At the SevenNet-l3i5 (machine-learned potential) level, a tin substitutional on aluminum (Sn_{Al}) (site 1 of 3) in NbWAl₆ [Cmmm] (site fraction 1/24) shows a substitution energy E_sub of 1.2 eV.

At the RPBE level, a tellurium substitutional on selenium (Te_{Se}) in ZrTiCSe [R3m] (site fraction 1/7) shows a near-Fermi-level density of states (DOS, window half-width ≈ 0.4 eV) of 0.384 states/eV per atom.

According to PBE+D3(BJ), As₃P [R-3m] has an E_form of 0.0 eV per atom.

According to PBEsol, an indium substitutional on zirconium (In_{Zr}) in HfZrS₄ [P2₁/m] (site fraction 1/4) has a substitution energy E_sub of 4.7 eV.

At the PBE0@PBE level, a (110)-cut slab of InP (roughly 8 Å in thickness, outermost P sites occupied by N) shows a conduction band minimum below the vacuum level of 4.8 eV.

At the PBEsol level, a (100) slab of TiTaGe₂Si₂ [C2] (8.5 Å thick) shows a near-Fermi-level density of states (DOS, window half-width ≈ 0.2 eV) of 0.619 states/eV per atom.

According to LDA, a nanosheet of Ga₈TeSe₃S₄ has a mean nearest-neighbour (NN) spacing of 2.397 Å, an out-of-plane distance between the outermost atoms of 4.918 Å, a unit-cell parameter a of 7.335 Å, a mean Se–neighbor distance (3 nearest neighbors) of 2.423 Å and a mean Te–neighbor distance (3 nearest neighbors) of 2.581 Å.

At the PBEsol level, Si substituting for As (site 2 of 2) in CrAsBr [R3m] (25% Si) shows a unit-cell parameter a of 7.073 Å, a unit-cell parameter c of 17.08 Å, an average of the 3 shortest interatomic distances from the doping site of 2.408 Å and a relative change in volume per atom of -0.333 %.

At the PBE level, a niobium substitutional on tantalum (Nb_{Ta}) in Au₃TaS₂Te₂ [Cmm2] (ε_biaxial = -0.8%, strain plane (010) in the ordered-cell basis, doping level 1/4) shows a calculated maximum bandgap in the neighbourhood of the Fermi energy of 0.763 eV and a calculated HOMO-LUMO energy gap ΔE_HL of 0.763 eV.

According to PBE, a (110) slab of Ge [Ia-3] (hydrogen-terminated film, 10.0 Å thick) has a γ (relative to bulk and molecular H₂) of 0.411 J m-2.

At the PBEsol level, L10 NiFe shows an E_form of -0.1 eV per atom.

According to PBE, a neutral Cd vacancy (site 3 of 4) in Cd4Zn2S3Se3 [P3m1] (36-atom cell, from the pure elements) (remark: doubtful: it includes the strain energy of another functional's geometry) has a formation energy of 2.4 eV.

At the PBE level, a (10-10) slab of α-Co [P6₃/mmc] (12.8 Å thick) shows an electron work function of 4.7 eV. As measured, Co (P63/mmc) has a work function of 5 eV (approximate mid-value of reported values).

According to PBE, SrCa6Pb [P4/mmm] has a near-Fermi-level density of states (DOS, window half-width ≈ 0.4 eV) of 0.838 states/eV per atom.

At the PBEsol level, Ta2Nb2C3 [R3m] shows a unit-cell parameter a of 3.110 Å and a unit-cell parameter c of 30.52 Å.

At the LDA level, a (010) slab of TiGeSi [Fdd2] (4.3 Å thick) shows an electron work function of 4.4 eV.